HISS+SOC gives a (11$\bar{2}$0) slab of Ca$_{2}$LaBiO$_{6}$ (R$\bar{3}$) (d$_{slab}$ = 12.0 Å) a calculated band gap E$_{g}$ of 4.0 eV.
vdW-DF-C09 gives a (11$\bar{2}$0) slab of potassium hexafluoroosmate(V) (KOsF$_{6}$) (R$\bar{3}$) (d$_{slab}$ = 7.5 Å) a surface energy per unit area of 0.2 J m-2.
LDA gives a (0001) slab of Ta$_{2}$Co$_{3}$Au$_{2}$ (R$\bar{3}$m) (d$_{slab}$ = 19.9 Å) a D(E) averaged from about 0.2 eV below to about 0.2 eV above E$_{F}$ of 0.872 states/eV per atom.
SCAN0 gives Te substituting for S in Ag2Al2SSe3 (C2) (1 in 4) a calculated width of the largest electronic gap close to E$_{F}$ of 3.197 eV and a calculated ε(lowest unoccupied) − ε(highest occupied) of 3.197 eV.
r2SCAN predicts that Sc2N (I41/amd) has a D(E) averaged from about 0.2 eV below to about 0.2 eV above E$_{F}$ of 0.936 states/eV per atom.
r2SCAN predicts that the (010) surface of Pb2FeBiO6 (C2/m) (8.5 Å film) (remark: not the ground state) has an ionization potential (IP) of 5.7 eV.
PBEsol predicts that a (10$\bar{1}$1) slab of tungsten dinitride (WN$_{2}$) (P6$_{4}$22) (d$_{slab}$ = 7.9 Å) has a surface energy per unit area of 1.6 J m-2.
SevenNet-0 (machine-learned potential) predicts that Nb$_{3}$Ni (Pm$\bar{3}$n) has a ΔH$_{f}$ of 0.0 eV/atom.
MACE-MPA-0 (machine-learned potential) predicts that a chlorine dopant on an oxygen site (site 4 of 8) in Mg$_{3}$Cd$_{2}$Zn$_{3}$O$_{8}$ (Cm) (1 in every 16 substituted) has a substitution energy of 2.6 eV.
PBEsol predicts that a neutral tellurium-site vacancy (site 3 of 6) in Cd$_{7}$STe$_{6}$ (R3m) (42-atom cell, chemical potentials of the pure elements) has a formation energy of 2.4 eV.
BLYP predicts that BaAgF6 (R-3m) (remark: without LO-TO splitting) has a maximum zone-center phonon frequency (no LO-TO splitting) of 450 cm-1.
r2SCAN+SOC predicts that SrPt$_{3}$Si$_{2}$ (P6/mmm) has a D(E) averaged from about 0.4 eV below to about 0.4 eV above E$_{F}$ of 0.436 states/eV per atom.